Au4BiIn4Sb3 in P-43m by HSE03 -> lowest optical phonon at the zone centre (negative if imaginary) 33.49 cm⁻¹
AgAlCd2Se4 in I-42m by PBEsol -> lowest optical phonon at the zone centre (negative if imaginary) 32.95 cm⁻¹
Na2PdH6 in Fm-3m, +1% uniaxial strain along [001] by PBEsol -> lowest optical phonon at the zone centre (negative if imaginary) 139.6 cm⁻¹, mean electronic relative permittivity 3.625, long-wavelength refractive index (mean over directions) 1.904, birefringence (extraordinary less ordinary index) -0.001
27R-CSi in R3m, +3% uniaxial strain along [1-100], other dimensions held by MEAM (force field) -> lowest optical phonon at the zone centre (negative if imaginary) 70.62 cm⁻¹
CrIrNiPt in Pmmm by r2SCAN -> lowest optical phonon at the zone centre (negative if imaginary) 115.2 cm⁻¹
AlN2Sc in P3m1, at 10 GPa by PBEsol -> lowest optical phonon at the zone centre (negative if imaginary) 123.1 cm⁻¹, mean lattice thermal conductivity at 300 K 27.87 W/(m K), lattice thermal conductivity across the c axis at 300 K 20.85 W/(m K), lattice thermal conductivity along the c axis at 300 K 41.90 W/(m K), mean lattice thermal conductivity at 300 K with a single isotope of each element 27.88 W/(m K)
AlNi2Si2 in P-3m1 by HISS -> lowest optical phonon at the zone centre (negative if imaginary) 107.2 cm⁻¹
In2Ir in Fm-3m by AM05+SOC -> lowest optical phonon at the zone centre (negative if imaginary) 146.8 cm⁻¹
CuZn2 in P4/nmm, -2.4% biaxial strain in the (001) plane by PBEsol -> lowest optical phonon at the zone centre (negative if imaginary) 72.54 cm⁻¹
HfS2 in Pbca by r2SCAN -> lowest optical phonon at the zone centre (negative if imaginary) 55.57 cm⁻¹, mean electronic relative permittivity 9.817, long-wavelength refractive index (mean over directions) 3.133; vs measured: HfS2 (P-3m1): electronic permittivity = 6.2 (in the basal plane, infrared reflectivity), refractive index = 2.49
Ge3Si7 in Imm2, +0.5% uniaxial strain along [010] by PBEsol -> lowest optical phonon at the zone centre (negative if imaginary) 76.31 cm⁻¹
Ga3Hf2Zr in Cmmm by PBEsol -> lowest optical phonon at the zone centre (negative if imaginary) 111.1 cm⁻¹